{"formula": "(2×2)-O_fcc/Ir(111) at θ_O = 0.25", "case": "C atom (bonded to 3 H and C) of intact adsorbed HNEtMe, coverage 0.98 per nm²", "xc": "RPBE ΔSCF on r2SCAN+rVV10 geometries", "remark": "its lab check passed, but had no case like this; the hole is probably overscreened in this small cell", "C 1s binding energy (referenced to the Fermi level, calibrated to one measured line) [eV]": 285.19}
{"formula": "hydroxylated α-Al2O3(0001), with 15.3 bridging OH per nm²", "case": "C atom (in C5CrO5; bonded to O and Cr; one of 5 alike) of the adsorbed product of the step Cr(CO)6 → Cr(CO)5* + CO, coverage 0.73 per nm²", "xc": "r2SCAN ΔSCF on r2SCAN+rVV10 geometries", "remark": "its lab check passed, but had no case like this; the product may have lower forms; less sure, as electrons probably drifted into a level that the hole pulls down", "BE(C 1s) relative to E_vac of the surface prior to adsorption (single-line experimental calibration) [eV]": 291.41}
{"formula": "amorphous SiO₂ bearing 4.1 OH groups per square nanometer", "case": "C atom (in a molecule with no bond to the surface; bonded to 2 H, N and C; one of 2 alike) of intact adsorbed HNEt2, coverage 0.69 per nm²", "xc": "HSE06 ΔSCF on r2SCAN+rVV10 geometries", "remark": "its lab check passed, but had no case like this; one small patch, and a learned potential made the glass; the surface is metastable, as it has a lower form; at best metastable, as a reacted form is lower", "BE(C 1s) relative to E_vac of the surface prior to adsorption (single-line experimental calibration) [eV]": 291.16}
{"formula": "hydroxylated (1̄11) face of monoclinic-phase HfO₂ bearing 2.3 terminal and 2.3 bridging OH groups per square nanometer", "case": "C atom (bonded to H, C and 2 Co) of intact adsorbed dicobalt hexacarbonyl tert-butylacetylene, coverage 0.76 per nm²", "xc": "HSE06 ΔSCF on r2SCAN+rVV10 geometries", "remark": "its lab check passed, but had no case like this; less sure, as electrons probably drifted into a level that the hole pulls down", "BE(C 1s) relative to E_vac of the surface prior to adsorption (single-line experimental calibration) [eV]": 289.91}
{"formula": "β-Si₃N₄ (0001) surface without adsorbates", "case": "C atom (bonded to H and 2 C) of intact adsorbed Pt(MeCp)Me3, coverage 0.67 per nm²", "xc": "PBEsol ΔSCF on r2SCAN+rVV10 geometries", "remark": "its lab check passed, but had no case like this; the surface is metastable, as it has a lower form; partly dissociated, with a bond stretched by over 18%; at best metastable, as a reacted form is lower", "BE(C 1s) relative to E_vac of the surface prior to adsorption (single-line experimental calibration) [eV]": 290.06}
{"formula": "clean Ru(0001) surface", "case": "C atom (bonded to 3 H and C; one of 4 alike) of intact adsorbed SiH2(NEt2)2, coverage 0.63 per nm²", "xc": "PBEsol ΔSCF on r2SCAN+rVV10 geometries", "remark": "its lab check passed, but had no case like this; at best metastable, as a reacted form is lower", "C 1s binding energy (referenced to the Fermi level, calibrated to one measured line) [eV]": 284.08}